DFT results

## ThCo₂P₂ (P4/nmm, No. 129), (100) surface, slab thickness = 4.0 Å
GGA-PBEsol results
surface energy σ: 1.67 J m⁻²

## Sc₄RhAu₂Ag (R3̄m, No. 166), (112̄0) surface, slab thickness = 11.8 Å
SevenNet-0 (machine-learned potential) results
surface energy σ: 0.82 J m⁻²

## Ti₃Ta₂Ru₄Co (P4mm, No. 99), (110) surface, slab thickness = 4.3 Å
GGA-PBEsol results
surface energy σ: 2.40 J m⁻²

## Mg2C3 (Pnnm), (001) surface, 3.7 Å film
AM05 results
remark: doubtful: it includes the strain energy of another functional's geometry
surface energy σ: 1.06 J m⁻²